{"formula": "LiMn2AsO6", "sg": "R3, no. 146", "case": "ion: Li, by: vacancy, directions: 1", "xc": "a learned potential (on structures that it relaxed and DFT didn't)", "migration barrier for Li by vacancies along the easiest path, by a learned potential [eV]": 1.44}
{"formula": "spinel LiCoNbO4", "case": "ion: Li, by: vacancy, directions: 1", "xc": "a learned potential (on structures that it relaxed and DFT didn't)", "migration barrier for Li by vacancies along the easiest path, by a learned potential [eV]": 0.10}